First-principles data

Task: estimate the r²SCAN result for the Fe-Co-Pt-Ni compound Fe₄CoPt₂Ni in P4mm.
Answer: density of states within about 0.2 eV of the Fermi energy 0.629 states/eV per atom, near-EF spin polarization -57.71 % and maximum site-projected spin moment 3.306 μ_B

Task: estimate the r²SCAN+SOC result for the Ba-Ca-Zn compound BaCaZn in P4/nmm.
Answer: density of states within about 0.2 eV of the Fermi energy 0.913 states/eV per atom

Task: estimate the PBEsol result for C₂N₂TaTi₃ in R3̄m.
Answer: density of states within about 0.2 eV of the Fermi energy 0.352 states/eV per atom, Voigt–Reuss–Hill shear modulus 207.9 GPa, isotropic Young's modulus in the Voigt–Reuss–Hill (VRH) scheme 506.4 GPa, second-order elastic constant C11 570.0 GPa, second-order elastic constant C12 156.1 GPa and second-order elastic constant C13 176.4 GPa

Q: What does r²SCAN give for the (1 1 0) surface of Ti-Cu-Ga compound Ti₄CuGa₅ in P4/m (8.8 Å thick film)?
A: The density of states within about 0.2 eV of the Fermi energy is 0.850 states/eV per atom.

Q: What does PBEsol give for the (1 1 0) surface of Mg-La-Y compound Mg₃La₄Y in P4/mmm (5.4 Å thick film) (remark: doubtful)?
A: The density of states within about 0.2 eV of the Fermi energy is 1.329 states/eV per atom.

Task: estimate the HSE06 result for a (001) film of Au2Ag8Zn (about 12 Å thick (on the ordered crystal's own axes), with Cd for the outermost Ag).
Answer: density of states within about 0.2 eV of the Fermi energy 0.249 states/eV per atom

Task: estimate the PBEsol result for BiGeY in Cmcm.
Answer: density of states within about 0.2 eV of the Fermi energy 0.391 states/eV per atom, Voigt–Reuss–Hill shear modulus 39.87 GPa, isotropic Young's modulus in the Voigt–Reuss–Hill (VRH) scheme 100.3 GPa, Hill-averaged Poisson ratio 0.259, vL (polycrystal) 3.839 km s⁻¹ and shear sound speed (polycrystalline) 2.191 km s⁻¹

Q: What does HSE12s give for the (101̄0) surface of Ag-Cu compound Ag₅Cu in P3̄m1 (12.3 Å thick film)?
A: The density of states within about 0.2 eV of the Fermi energy is 0.219 states/eV per atom.

Q: What does LDA give for the (010) surface of RuIrCo4 in Amm2 (7.8 Å film)?
A: The density of states within about 0.2 eV of the Fermi energy is 1.401 states/eV per atom, the near-EF spin polarization is -36.41 % and the maximum site-projected spin moment is 1.782 μ_B.

Q: What does r²SCAN give for MoReS₃Te in Pm?
A: The density of states within about 0.2 eV of the Fermi energy is 0.585 states/eV per atom.

Q: What does OFR2 give for the Hf-Pd-In compound HfPd₂In in P4/mmm?
A: The density of states within about 0.2 eV of the Fermi energy is 0.494 states/eV per atom and the average Fermi velocity is 4.316 10⁵ m/s.

Q: What does r²SCAN+rVV10 give for a sheet of RuI3 in R-3 (2 layers)?
A: The density of states within about 0.2 eV of the Fermi energy is 1.035 states/eV per atom.

Q: What does r²SCAN give for the Y-Ru-Pt compound Y₄RuPt₃ in P4/mmm?
A: The density of states within about 0.2 eV of the Fermi energy is 0.396 states/eV per atom.

Q: What does PBEsol give for the V-Rh compound VRh₅ in Cmmm?
A: The density of states within about 0.2 eV of the Fermi energy is 0.793 states/eV per atom, the Voigt–Reuss–Hill shear modulus is 166.8 GPa, the isotropic Young's modulus in the Voigt–Reuss–Hill (VRH) scheme is 419.3 GPa, the Hill-averaged Poisson ratio is 0.257, the vL (polycrystal) is 6.590 km s⁻¹ and the shear sound speed (polycrystalline) is 3.770 km s⁻¹.

Task: estimate the r²SCAN+SOC result for the (101̄0) surface of palladium rhodium selenide PdRhSe₃ in R3̄ (7.3 Å thick film).
Answer: density of states within about 0.2 eV of the Fermi energy 0.536 states/eV per atom

Q: What does r²SCAN give for the (1 0 1) surface of Y-Ni-Au compound Y₅NiAu₄ in P4/mmm (13.8 Å thick film)?
A: The density of states within about 0.2 eV of the Fermi energy is 0.659 states/eV per atom.

Q: What does HSE06 give for the (101̄0) surface of Zr-Ni-Zn compound Zr₂NiZn₃ in P6₃/mmc (8.8 Å thick film)?
A: The density of states within about 0.2 eV of the Fermi energy is 0.505 states/eV per atom, the near-EF spin polarization is 0.09 % and the maximum site-projected spin moment is 0.842 μ_B.

Q: What does BLYP give for the (1 0 1) surface of Mn-Pd compound Mn₂Pd₃ in I4/mmm (9.0 Å thick film) (remark: not the ground state)?
A: The density of states within about 0.2 eV of the Fermi energy is 0.466 states/eV per atom, the near-EF spin polarization is -32.04 % and the maximum site-projected spin moment is 4.340 μ_B.

Q: What does r²SCAN+SOC give for La₅P₄S in I4/mmm?
A: The density of states within about 0.2 eV of the Fermi energy is 0.215 states/eV per atom.

Q: What does r²SCAN give for the (112̄0) surface of Mo-Pd compound MoPd₃ in R3̄m (8.2 Å thick film)?
A: The density of states within about 0.2 eV of the Fermi energy is 0.971 states/eV per atom.

Q: What does r²SCAN give for the (101) surface of Ir2PdGa3 in P4/mmm (5.6 Å film)?
A: The density of states within about 0.2 eV of the Fermi energy is 0.412 states/eV per atom.

Q: What does PBEsol give for the (0 0 1) surface of Ni-Au-Sn compound NiAuSn₄ in P2₁/c (9.9 Å thick film)?
A: The density of states within about 0.2 eV of the Fermi energy is 0.497 states/eV per atom.

Q: What does r²SCAN give for the (10-10) surface of MgY2S3 in P-3m1 (9.8 Å film) (remark: doubtful)?
A: The density of states within about 0.2 eV of the Fermi energy is 0.426 states/eV per atom.

Q: What does HSE06 give for the (110) surface of V4MoPt5 in P4/mmm (7.6 Å film)?
A: The density of states within about 0.2 eV of the Fermi energy is 0.803 states/eV per atom.

Q: What does LDA give for a (112̄0) slab of AsPd₂Te (roughly 8 Å in thickness, outermost Te sites occupied by Se) (remark: doubtful)?
A: The density of states within about 0.2 eV of the Fermi energy is 0.457 states/eV per atom.

Q: What does HSE12 give for the (101̄0) surface of scandium nickel silicide Sc₂Ni₃Si in P6₃/mmc (12.8 Å thick film)?
A: The density of states within about 0.2 eV of the Fermi energy is 0.381 states/eV per atom.

Q: What does rev-vdW-DF2 give for a (101) slab of Mg-Zr compound Mg₅Zr₄ (~8 Å thick ({103} of the parent tetragonal lattice), outermost Mg replaced by In)?
A: The density of states within about 0.2 eV of the Fermi energy is 0.855 states/eV per atom.

Task: estimate the r²SCAN result for Co2CuAl3 in P4/mmm (remark: doubtful: the cells may be in different spin or electronic states, so their differences needn't come from the stated change).
Answer: density of states within about 0.2 eV of the Fermi energy 0.363 states/eV per atom

Q: What does LDA give for the (110) surface of CaScZnGa in F-43m (7.3 Å film)?
A: The density of states within about 0.2 eV of the Fermi energy is 0.665 states/eV per atom.

Task: estimate the LDA result for the (1 1 0) surface of Sc-Zr-Ru-Ag compound ScZrRuAg in P4mm (9.0 Å thick film).
Answer: density of states within about 0.2 eV of the Fermi energy 0.736 states/eV per atom

Task: estimate the r²SCAN result for the (11-20) surface of CoCu3 in P-6m2 (5.0 Å film).
Answer: density of states within about 0.2 eV of the Fermi energy 0.425 states/eV per atom, near-EF spin polarization -2.14 % and maximum site-projected spin moment 2.062 μ_B

Task: estimate the r²SCAN result for the (1 0 1) surface of Sc-Rh-Ag compound Sc₅RhAg₄ in P4/mmm (13.0 Å thick film).
Answer: density of states within about 0.2 eV of the Fermi energy 0.778 states/eV per atom